Computed values

| Crystal | Space group | System | Theory | Remark | Result |
|---|---|---|---|---|---|
| amorphous indium gallium zinc oxide with an atomic ratio of In:Ga:Zn = 1:4:1 | - | O atom (bonded to 2 In and 2 Ga; 3.71 Å from the defect) at interstitial H (charge -1; as a hydroxyl; nearest metals Ga at 2.5 Å, Ga at 2.6 Å, In at 2.8 Å, Ga at 2.8 Å and Ga at 3.6 Å) | DFT-r2SCAN | such values missed their lab check; a learned potential made the glass; metals trap two of the electrons, and in HSE06 such forms are almost never as stable as charge +1 | electric quadrupole coupling constant C_Q of the O-17 nucleus 3.94 MHz; quadrupole asymmetry parameter η 0.33 |
| Σ3 (111)[1-10] STGB in RhAl (CsCl structure) | - | uniaxial strain along the GB normal at 0 K with no lateral strain, 28-site bicrystal supercell, shortest dimension 4.2 Å, 12 Å between GBs, E_cut = 450 eV, zero strain at the clean bicrystal length, positive in tension | RPBE | - | normal stress σ_n (ε = 12%) 14.6 GPa |
| gas-phase reaction Al(CH3CH(CH3)O)(CH3)2 + Si(OH)3(Si(OH)3) → Al(CH3CH(CH3)O)(Si(OH)3)(CH3) + Si(OH)3(CH3) | - | second reactant: a molecular model of an oxygen vacancy, which is an Si-Si bond; surface modeled: silica | transition-state theory with Eckart tunneling on r2SCAN-D4//ωB97X-D3(BJ) | not checked against measurements; the pair has a much lower bound form, so the molecule may stay on the site instead; another of the model's groups binds in the highest saddle, which may lie too low; a lower saddle may exist; overstated, as the saddle lies below the reactants | log10 rate constant (cm3 molecule-1 s-1, 100 °C, high-P limit) -19.7; log10 rate constant (cm3 molecule-1 s-1, 200 °C, high-P limit) -19.5; log10 rate constant (cm3 molecule-1 s-1, 300 °C, high-P limit) -19.4; log10 rate constant (cm3 molecule-1 s-1, 400 °C, high-P limit) -19.3 |
| (Na, Nb) co-substituted perovskite SrTiO3 (1 Na on Sr sites and 1 Nb on Ti sites per 8 formula units) | - | one SQS supercell, lattice and ions fully relaxed | HSE06 on r2SCAN+rVV10 geometries | not checked against measurements | relative energy ΔE referenced to 0.875 perovskite SrTiO3 and 0.125 perovskite NaNbO3 29.8 meV per formula unit |
| Si-substituted Pca2₁ Hf0.25Zr0.75O2, 6.25% of cation sites | - | fully relaxed Zr23Hf7Si2O64 supercell, one special quasi-random structure | DFT-PBEsol | not checked against measurements; a more distorted form of the stress-free polar phase is lower; uncertain, as one strain is very soft | Hill bulk modulus, B_H 189 GPa; modulus of rigidity (Hill average) 81 GPa |
| 6-atom In cluster on bare β-Si3N4(0001) | - | most stable structure that is 3D or stands on the surface | r2SCAN+rVV10 | the surface is metastable, as it has a lower form | shortest In-In bond length in the cluster 2.83 Å; shortest distance to a surface N atom 2.14 Å; total Bader charge of the cluster 2.95 e; net Hirshfeld spin moment of the cluster 1.1 μB; E_adh (vs. isolated cluster at its as-adsorbed geometry, positive if bound) 12.86 eV |
| Cl adsorbed on clean Au(100), coverage 0.7 nm⁻² | - | removal of one surface atom as AuCl(g), 1.34 nm² slab cell | RPBE//r2SCAN+rVV10 | not checked against measurements; an upper bound | energy cost of removal at the easiest site found, with any ligands abstracted from the surface 2.22 eV |
| freestanding Hf0.5Zr0.5O2 membrane with (211) faces and 5 cation layers, derived from the antipolar orthorhombic Pbca polymorph | - | indexed with a = 10.0 Å, b = 5.2 Å, c = 5.1 Å, alternating Hf/Zr planes, -3% in-plane biaxial strain, unpassivated | r2SCAN+rVV10 | not checked against measurements; the k-mesh can miss a band edge | ionization energy of the surface with the higher vacuum level 7.32 eV; IP (surface with the lower vacuum level) 6.65 eV; electron affinity (EA) at the higher-vacuum-level face 3.21 eV; electron affinity (E_vac − E_C), lower-E_vac surface 2.54 eV; computed band-gap energy (counting any surface states) 4.11 eV |
| reaction Sc(acac)3* + H* → Sc(acac)2* + Hacac* on Al/Sc-terminated Al3Sc(111) precovered with 6.9 H per nm² | - | 2.03 nm² cell, Hacac: acetylacetone (enol), acac: acetylacetonate | harmonic transition-state theory on rev-vdW-DF2 | this method missed its lab check on clean surfaces' barriers; the saddle has no imaginary mode on a rigid slab; the layer rearranges into a higher form than its reference, and a lower one may exist; the search may have missed a lower arrangement of the layer; the barrier may be too low, as DFT didn't follow the whole path; DFT didn't follow the whole path; may be too fast, as any rise to the separated fragments isn't counted | log10(k_f/s⁻¹) at 200 °C, per site at unit coverages -11.3; log10(k_f/s⁻¹) at 300 °C, per site at unit coverages -7.1; log10(k_f/s⁻¹) at 400 °C, per site at unit coverages -4.2 |
| monoclinic HfO2 | P21/c | Nb incorporated on the Hf sublattice adjacent to Zr incorporated on the Hf sublattice, charge -1, spin 1, about C1 symmetry, nucleus: Nb with 7 O at 2.11 to 2.28 Å, part of the defect and with the most spin | DFT-HSE06 | - | spin density integrated over the atom's Voronoi cell 1.487 electrons; integrated s spin density inside the atomic PAW sphere 0.010 electrons; spin-up minus spin-down p occupation in the atom's PAW sphere 0.013 electrons; d contribution to the site's PAW-sphere spin magnetisation 1.423 electrons |
| 3C-SiC (F-43m) with V on 6.25% of the Si sites (3.0×10²¹ cm⁻³) | - | periodic array of neutral dopants, at the undoped r2SCAN lattice, site symmetry -42m, no spin-orbit coupling | HSE06 on r2SCAN geometries | not checked against measurements; another form is close in energy, and other methods may prefer it; other states lie between the host-like edges | computed doping-induced band gap change between the host-like band edges 0.230 eV; computed gap between occupied and unoccupied bands of the doped supercell at the sampled k-points 1.719 eV |
| amorphous indium gallium zinc oxide with an atomic ratio of In:Ga:Zn = 5:1:6 | - | O atom (bonded to 3 In; to 2 In and 1 Zn without the defect; 3.91 Å from the defect) at interstitial H (charge +1; as a hydroxyl; nearest metals Zn at 2.4 Å, Zn at 2.4 Å, In at 2.6 Å, Ga at 2.7 Å and In at 2.9 Å) | LAK on r2SCAN geometries | such values missed their lab check; a learned potential made the glass; the sign means little, as η is near 1 | electric quadrupole coupling constant C_Q of the O-17 nucleus 2.28 MHz |
| InN(0001)-2×2, N adatom structure, H-covered | - | reaction AlCl3(g) + H* → AlCl2* + HCl(g) (exchange with a surface group; the molecule's Cl atom bonds to the surface group's H atom, and the rest of the molecule stays on the surface) at a surface N adatom, in-plane supercell area 1.30 nm² | rev-vdW-DF2//r2SCAN+rVV10 | not checked against measurements; a lower path may exist; the saddle may be that of another motion | E_a from the adsorbed state 2.88 eV; ΔE_TS with reactants at infinite separation as reference 0.03 eV; reverse activation energy from the adsorbed products 0.13 eV; energetic span δE, max(E_j − E_i) with state j after state i, desorption included 3.12 eV |
| zinc-blende GaP | F-43m | S interstitial defect, in the lowest-energy configuration along its migration path | DFT-PBEsol | not checked against measurements | lowest eigenvalue of the elastic dipole tensor in charge state 0 (positive for lattice expansion) 4.4 eV; P_2 (q = 0), elastic dipole tensor eigenvalue with P_1 ≤ P_2 ≤ P_3 (positive for expansion) 6.1 eV; largest eigenvalue of the defect force-dipole tensor at charge 0 (positive when the defect expands the lattice) 21.7 eV |
| a-InGaZnO4 | - | reaction Zn-O + H2 → Zn-H + H-O of one molecule with one Zn-O bond, at one 1.99 Å bond picked for a low product, with the attacked Zn bonded to 4 O, and the leaving O to 1 Ga, 1 Zn and 1 In at angles of 100° and 116° to the bond | r2SCAN+rVV10 | a learned potential made the glass; other bonds change too; reducing the cations instead may be far more favourable; includes a lasting rearrangement of the glass | ΔE_ZPE at the TS (vs. free gas + empty glass) 0.14 eV; ΔZPE of reaction (vs. free molecule + bare glass) 0.22 eV |
| adsorbate-free Al(111) | - | Cl atom (bonded to Al of the surface) of the adsorbed product of the step TiCl4 → TiCl3* + Cl*, adsorbed at a surface density of 0.91 × 10¹⁴ per cm² | RPBE ΔSCF on r2SCAN+rVV10 geometries | not checked against measurements; the product may have lower forms | Cl 2p3/2 binding energy shift relative to Cl bonded to Ti in gas-phase TiCl4 (work function of the adsorbate-free surface added) -3.80 eV |
| gaseous W(CO)3(N2) | - | name: tricarbonyl(dinitrogen)tungsten | binary-encounter-Bethe (BEB) theory on G0W0 levels//ωB97X-D3(BJ) | not checked against measurements | σ_max (total electron-impact ionization) 19.1 Å²; position of the maximum in the electron ionisation cross-section 81 eV |
| the aqueous cleavage of the B-O bond of [B(OH)F2-OSiH3]⁻ (a cluster model of borosilicate glass) by HF with H3O⁺ | - | 3 further explicit waters, etchant at 1 mol/L, its parts already together, dissociative path | LC-ωPBE-D3(BJ)/SMD//B3LYP-D4 | this method missed its lab check | activation free energy at 25 °C (largest rise from the reactants or any earlier minimum) 60.2 kJ mol⁻¹; log10 of the Eyring rate constant per bond (s⁻¹) at 25 °C and 1 M preassociated etchant 2.3 |
| TiN | Fm-3m | close-packed A-type step (square microfacet) on the Ti-terminated (111) surface, unreconstructed, one layer high, from the vicinal (112) surface with terraces 6.9 Å wide, second lowest-energy edge termination in PBEsol at midway chemical potentials, whose least coordinated atom is Ti with 3 neighbours, with 0.33 more N atoms per period than the crystal and its terraces would have, for the N atom with 5 neighbours within 2.53 Å | DFT-PBEsol | - | displacement Δz from the ideal bulk site along the outward normal of the vicinal surface 0.07 Å; average bond length change relative to bulk -1.4 % |
| a-GaZnO (Ga:Zn = 1:5) | - | Zn atom (with a share of the trapped electrons; neighbours O at 1.96, 1.99 and 2.07 Å; nearest metal Zn at 2.43 Å; 3.03 Å from the defect) at interstitial H (charge -1; as a hydroxyl; nearest metals Zn at 2.2 Å, Zn at 2.4 Å, Zn at 2.4 Å, Zn at 2.4 Å and Zn at 2.8 Å) | LAK ΔSCF on r2SCAN geometries | not checked against measurements; a learned potential made the glass; it may ionize in a larger cell; metals trap two of the electrons, and in HSE06 such forms are almost never as stable as charge +1; includes a lasting rearrangement of the glass; without the cell's charged background, about 0.2 eV higher per unit of positive charge | E_B(Zn 2p) − ⟨E_B(Zn 2p, defect-free film)⟩ -0.71 eV |
| CHNH2_ads → CNH2_ads + H_ads on aluminum-terminated NiAl(100) | - | - | rev-vdW-DF2 | - | carbon-hydrogen distance in the activated complex (bond being broken) 1.64 Å; magnitude of the imaginary vibrational wavenumber at the saddle point, slab kept rigid 840 1/cm; net charge on the adsorbate at the saddle point (Bader partitioning) -1.49 e; zero-point energy correction to the forward activation energy -0.20 eV |
| TaB2 | P6/mmm | interstitial Si | DFT-r2SCAN | not checked against measurements; the ideal crystal is unstable in this method; it pushes an atom of B off its site | E_sol(Si) vs. bulk Si 7.96 eV |
| zinc-blende InP | F-43m | P on In's site next to P on In's site, charge -1, spin 1/2, about C1 symmetry, nucleus: In with 4 P at 2.55 to 2.58 Å, 3.83 Å from the atom with the most spin | PBEsol on HSE06 geometries | this charge is never the stable one; the isotropic part lacks core polarization | Fermi contact hyperfine parameter a of ¹¹⁵In 176 MHz; anisotropic ¹¹⁵In hyperfine interaction constant b (A∥ = a + 2b) 4.53 MHz |
| argutite (GeO2) | - | Pd incorporated on the Ge sublattice, charge -1, spin 1/2, about C2h symmetry, nucleus: Ge with 6 O at 1.86 to 1.92 Å, 3.43 Å from the atom with the most spin, mean of 2 alike | DFT-HSE06 | rough, as it's sensitive to the k-mesh; the isotropic part lacks core polarization | ⁷³Ge isotropic HF parameter a -2.23 MHz; b(⁷³Ge) (hyperfine tensor with A∥ = a + 2b) -0.12 MHz |